Computed values

ferroelectric orthorhombic hafnium dioxide, N_O defect, lowest-energy configuration for each charge state by r2SCAN (remark: the supercell may bias an open shell's anisotropy; not checked against measurements) -> dE_f/dε for biaxial strain in the (001) plane, tension positive, q = 0 -20 meV/%, strain derivative of the defect formation energy under uniaxial tension along [100], charge state 0 -1 meV/%